crystal	space group	system	theory	density of states within about 0.4 eV of the Fermi level [states/eV per atom]
Nb3Ir	Pm-3n	Pt substituting for Ir, 12.5% Pt	r²SCAN	0.733